Simulation summary

Task: estimate the r2SCAN-L result for GaAlPd4S6 in P1, No. 1.
Answer: theoretical band gap 0.00 eV

Task: estimate the DFT-r2SCAN result for the (11-20) surface plane of CdMgSSe in P3m1, No. 156 (d_slab = 6.3 Å).
Answer: surface energy 0.49 J/m²

Q: What does DFT-PBEsol give for Rh7Al3 in C2/m?
A: The theoretical band gap is 0.00 eV.

Q: What does DFT-HSE06 give for Ni3PtCo2Fe2 in Pmm2, No. 25?
A: The largest atomic spin magnetic moment is 3.476 Bohr magnetons.

Q: What does DFT-PBEsol give for Ir-site Mn (MnIr) in IrCa4O6 in R-3c, No. 167 (site fraction 1/4)?
A: The net μ_spin per cell is 6 Bohr magnetons and the largest atomic spin magnetic moment is 2.463 Bohr magnetons.

Task: estimate the r2SCAN+rVV10 result for O-site S (SO) (site 3 of 4) in Na2H2Ni3P2O10 in P-1, No. 2 (site fraction 1/20).
Answer: net μ_spin per cell 12 Bohr magnetons and largest atomic spin magnetic moment 1.694 Bohr magnetons

Task: estimate the DFT-PBEsol result for the neutral Fe vacancy (VFe) in Al2CoFe in P4/mmm, No. 123 (32-atom simulation cell, +2.25% equibiaxial strain parallel to (001)).
Answer: density of electronic states g(E) within roughly 0.4 eV on either side of the Fermi level 0.780 states/eV per atom, degree of spin polarisation around EF -35.73 %, net μ_spin per cell 3.889 Bohr magnetons and largest atomic spin magnetic moment 1.746 Bohr magnetons

Task: estimate the vdW-DF3-opt1 result for Al3Ir2La2 in C2/m, No. 12.
Answer: density of electronic states g(E) within roughly 0.4 eV on either side of the Fermi level 0.611 states/eV per atom

Q: What does DFT-HSE06 give for the (010) surface plane of Zn2SnMgO4 in Cm, No. 8 (d_slab = 8.4 Å) (remark: doubtful: it includes the strain energy of another functional's geometry)?
A: The surface energy is 0.44 J/m².

Q: What does DFT-r2SCAN give for Cu8P in I4/mmm?
A: The formation energy from the elements is 0.01 eV/atom.

Task: estimate the PET-MAD-S 1.6 (machine-learned potential) result for Re substituting for In in Nb3In in Pm-3n (1 in 8).
Answer: ΔE_sub -0.41 eV

Q: What does PET-OMAD-S (machine-learned potential) give for Zr substituting for Hf in Hf2PdSi2 in P4/mbm (1 in 12)?
A: The ΔE_sub is -0.23 eV.

Q: What does r2SCANh give for the neutral Se vacancy (VSe) (site 5 of 7) in ordered ZnS0.125Se0.875 in P3m1, No. 156 (48 atoms/cell)?
A: The theoretical largest gap near EF is 2.310 eV and the theoretical HOMO-LUMO gap is 2.310 eV.

Task: estimate the SOGGA result for La4Sr3BaN4Se4 in P1, No. 1 (remark: doubtful: it includes the strain energy of another functional's geometry).
Answer: ΔH_mix relative to BaLaNSe (Pca21) and SrLaNSe (Pca21) 9.883 meV atom⁻¹

Task: estimate the DFT-r2SCAN result for the (101) surface plane of Cd2RaP2 in I4/mmm, No. 139 (d_slab = 12.2 Å).
Answer: surface energy 0.64 J/m²

Task: estimate the DFT (LDA) result for InRh2P in Pmmn, No. 59.
Answer: density of electronic states g(E) within roughly 0.2 eV on either side of the Fermi level 0.300 states/eV per atom

Q: What does r2SCAN+D3(BJ)+SOC give for the (110) surface of SrAsH in P21/m (9.5 Å film)?
A: The E_vac − E_VBM is 3.71 eV.

Task: estimate the vdW-DF3-opt2 result for Sn4Pb4Se2TeS5 in Pm, No. 6 (remark: doubtful: it includes the strain energy of another functional's geometry).
Answer: ΔH_mix relative to Pb2Sn2SeTe3 (R3m) and Pb2Sn2SeS3 (R3m) 13.35 meV atom⁻¹

Task: estimate the DFT-HSE06 result for a neutral Zn vacancy (9-fold site) in Ca3Au2Zn9 in C2/m (28-atom cell, from the pure elements) (remark: doubtful: it includes the strain energy of another functional's geometry).
Answer: formation energy 0.69 eV

Task: estimate the DFT-r2SCAN result for Sn-site Pt (PtSn) in SnTi3 in Pm-3m, No. 221 (25% Pt doping).
Answer: a 4.112 Å, ⟨d⟩ from the doped site to its 12 NNs 2.875 Å and relative change in volume per atom -3.062 %

Q: What does optPBE-vdW give for Zn substituting for Hg in Cu2HgGeS2Se2 in Fmm2 (1 in 4) (remark: doubtful: it includes the strain energy of another functional's geometry)?
A: The ΔE_sub is -1.18 eV.

Q: What does PBEsol+D3 give for the neutral P vacancy (VP) (site 3 of 4) in ordered AlP0.75As0.25 in Amm2, No. 38 (32 atoms/cell) (remark: doubtful: the k-mesh, or the interpolation on it, may be too coarse)?
A: The net μ_spin per cell is 1 Bohr magnetons and the largest atomic spin magnetic moment is 0.199 Bohr magnetons.

Task: estimate the DFT-r2SCAN result for the (100) surface plane of double perovskite WCuSr2O6 (d_slab = 5.4 Å).
Answer: largest atomic spin magnetic moment 0.573 Bohr magnetons

Task: estimate the DFT (LDA) result for the (101) surface plane of Ti5GeSb2 in I4/mcm, No. 140 (d_slab = 4.6 Å) (remark: doubtful: it includes the strain energy of another functional's geometry).
Answer: surface energy 1.63 J/m²